{"formula": "Mn5Ge", "sg": "Cmmm", "case": "(131) surface, slab: large", "xc": "the study of adsorption in BEEF-vdW (on RPBE's structures)", "spread of the adsorption energy of CH3 over BEEF-vdW's ensemble [eV]": 0.21}